formula, space group, system, theory, remark, result
Pb2BeSnTe4, P2/m, -, HSE06, -, density of states within about 0.2 eV of the Fermi energy 0.034 states/eV per atom
Zr2MoSiC4, P3m1, -, r²SCAN, -, density of states within about 0.2 eV of the Fermi energy 0.369 states/eV per atom
Ba2SrIrSe6, Fm-3m, -, PBEsol+SOC, -, density of states within about 0.2 eV of the Fermi energy 1.054 states/eV per atom
CrFe2Ru, I4/mmm, -, PBEsol+SOC, doubtful, density of states within about 0.2 eV of the Fermi energy 1.088 states/eV per atom; highest spin moment of any atom 1.083 μ_B; max. abs. orbital moment on a single atom 0.032 μ_B
Nb8Re, I4/mmm, -, LDA, -, density of states within about 0.2 eV of the Fermi energy 1.132 states/eV per atom
Ir5GaAl4, P4/mmm, -, LDA, -, density of states within about 0.2 eV of the Fermi energy 0.309 states/eV per atom
Fe5Pt4Ni, P4/mmm, uniaxial strain ε = +0.75% along [001], HSE12s, -, density of states within about 0.2 eV of the Fermi energy 0.400 states/eV per atom; near-EF spin polarization -47.10 %; highest spin moment of any atom 3.551 μ_B
BaAu2Bi4, Cmmm, -, optB88-vdW, -, density of states within about 0.2 eV of the Fermi energy 0.484 states/eV per atom
Ti5TaSb2, P-4m2, "uniaxial strain ∥ [001]: +2%, transverse dimensions constant", AM05, "doubtful: the average over energy may be far from the value at the Fermi level itself, and can even change the other way", density of states within about 0.2 eV of the Fermi energy 1.588 states/eV per atom
TiMoCo6, P-6m2, under an applied pressure of 4 GPa, PBEsol, -, density of states within about 0.2 eV of the Fermi energy 0.911 states/eV per atom
1T-NbSe2, -, "uniaxial strain ∥ [11-20]: +2.4%, transverse dimensions constant", optB88-vdW, -, density of states within about 0.2 eV of the Fermi energy 0.679 states/eV per atom; mean Fermi speed 3.997 10⁵ m/s; total energy per atom referenced to zero strain 4.989 meV per atom; uniaxial stress σ (positive in tension) 2.718 GPa
CrRuTe, Cmcm, at 4 GPa, r²SCAN+D3(BJ), -, density of states within about 0.2 eV of the Fermi energy 0.957 states/eV per atom
NiAu, Pm-3m, using the PdAu cell parameters, WC+SOC, -, density of states within about 0.2 eV of the Fermi energy 1.572 states/eV per atom; mean Fermi speed 1.832 10⁵ m/s; highest spin moment of any atom 0.358 μ_B
SrYMg4Pt2, Amm2, -, r²SCAN, -, density of states within about 0.2 eV of the Fermi energy 0.552 states/eV per atom
TiNiGe, P-6m2, on the lattice of TiIrGe, r²SCAN, -, density of states within about 0.2 eV of the Fermi energy 0.600 states/eV per atom; mean Fermi speed 2.740 10⁵ m/s; near-EF spin polarization -13.40 %; G_VRH 59.99 GPa; E_VRH 151.4 GPa; elastic tensor component C11 192.5 GPa
V6NiPd, Pm-3, -, r²SCAN, -, density of states within about 0.2 eV of the Fermi energy 1.429 states/eV per atom
Pt3Ni3GeSi2, I-4m2, under an applied pressure of 8 GPa, PBEsol, -, density of states within about 0.2 eV of the Fermi energy 0.313 states/eV per atom
Ge3Si3C2, Pmm2, -1.2% uniaxial strain along [001], PBEsol, -, density of states within about 0.2 eV of the Fermi energy 0.058 states/eV per atom; total energy per atom referenced to zero strain 1.010 meV per atom; uniaxial stress σ (positive in tension) -1.760 GPa
ReFe2Al, F-43m, -, SCAN, doubtful, density of states within about 0.2 eV of the Fermi energy 0.991 states/eV per atom; mean Fermi speed 2.463 10⁵ m/s; near-EF spin polarization 21.03 %; highest spin moment of any atom 2.283 μ_B
Fe2PdMn6, C2/m, -, PBEsol, not the ground state; doubtful, density of states within about 0.2 eV of the Fermi energy 1.208 states/eV per atom; near-EF spin polarization 1.92 %; highest spin moment of any atom 1.973 μ_B
Ta8Ge, I4/mmm, using the Ta8Sn cell parameters, OFR2, -, density of states within about 0.2 eV of the Fermi energy 0.964 states/eV per atom
VNi5, F-43m, using the TaNi5 cell parameters, AM05, -, density of states within about 0.2 eV of the Fermi energy 0.920 states/eV per atom
Ni3Cu7, C2/m, +3% biaxial strain parallel to (010), BEEF-vdW, -, density of states within about 0.2 eV of the Fermi energy 0.595 states/eV per atom
ordered ScTe0.5S0.5, R3m, +2% biaxial strain parallel to (10-10), r²SCAN, "doubtful: the k-mesh, or the interpolation on it, may be too coarse", density of states within about 0.2 eV of the Fermi energy 0.226 states/eV per atom; mean Fermi speed 2.698 10⁵ m/s